monoclinic AgNCO (P21/m, no. 11), neutral vacancy on the O sublattice, cell size N_atoms = 32 / DD-r2SCANH / calculated widest DOS gap near the Fermi level EF: 4.398 eV / calculated HOMO-LUMO energy gap ΔEHL: 4.398 eV